DFT results

Compound; Symmetry; Case; Theory; Remark; E_surf [J/m2]
Si2N3H; P63/m; (10-10) surface; r2SCAN+rVV10; -; 2.15
PdRhCo₆(211) slab; Fm-3m, cubic; -; r²SCAN; -; 2.35
Na₆Cd₂O₈(0001) slab; P-6m2, hexagonal; -; r2SCAN+rVV10; -; 0.86
HgRaFrSb(110) slab; F-43m, cubic; -; r²SCAN; -; 0.26
AlFeCu₂Te₄(103) slab; P-4m2, tetragonal; -; r2SCAN+rVV10; may be polar; 0.46
AuMg(001) slab; I4₁/amd, tetragonal; -; r²SCAN; -; 0.89
LaTaON2; I212121; (110) surface; r2SCAN+rVV10; -; 1.83
NaZnIn3Bi4; P-43m; (110) surface; r2SCAN+rVV10; -; 0.43
Ti₂Hf(20-21) slab; P6/mmm, hexagonal; -; r²SCAN; -; 2.02
V₄KS₈(0001) slab; P-6m2, hexagonal; -; r²SCAN; may be polar; 0.32
Mo₅SrO₈(001) slab; P2₁/c, monoclinic; -; r²SCAN; -; 1.12
VNa₃H₆(101) slab; P2₁/c, monoclinic; -; r2SCAN+rVV10; perhaps lowered by a distortion; 0.56
GaAgS₂(10-11) slab; R-3m, rhombohedral; -; PBEsol; perhaps lowered by a distortion; 0.35
BiMg₂I(211) slab; I-42d, tetragonal; -; r2SCAN+rVV10; -; 0.39
A15 InNb₃(110) slab; -; -; r²SCAN; -; 2.08
SbC₂N₂F₅(130) slab; Cmcm, orthorhombic; -; r2SCAN+rVV10; -; 0.17
NiBa₂Te₃O₁₂(11-23) slab; R-3m, rhombohedral; -; r2SCAN+U; may be polar; 0.92
Tc₄Ti₄Sr₇BaO₂₄(100) slab; P4/mmm, tetragonal; -; r²SCAN; may be polar; 1.81
OsGaAl; Fdd2; (010) surface; r²SCAN; -; 2.07
LaPd5; P6/mmm; (11-22) surface; r²SCAN; -; 1.51
CrCs₈As₁₄O₄(10-1) slab; C2, monoclinic; without spin polarization; r2SCAN+rVV10; perhaps lowered by a distortion; 0.22
In2TeS4; I4/m; (110) surface; r2SCAN+rVV10; -; 0.39
Fe₃CrV₂Si₂(111) slab; Pn-3m, cubic; -; r²SCAN; -; 2.66
Rh₂Co₂Fe(210) slab; P4/m, tetragonal; -; r²SCAN; -; 2.33
InAuZn₂O₄(21-30) slab; P-6m2, hexagonal; -; r²SCAN; -; 1.09
PtPdMn(118) slab; I4/mmm, tetragonal; -; r²SCAN; -; 1.70
ThPtO(111) slab; P4/nmm, tetragonal; -; r²SCAN; -; 1.17
Na2Se2O7; P-1; (101) surface; r²SCAN; -; 0.25
CoMnLiGe(331) slab; F-43m, cubic; -; r²SCAN; -; 1.36
AlScZnMgS₅(0001) slab; P3m1, trigonal; -; r²SCAN; -; 0.21
Nb₂TaN₅(023) slab; Cmc2₁, orthorhombic; -; r²SCAN; -; 1.23
NiCo(210) slab; Pnma, orthorhombic; -; PBEsol; -; 2.66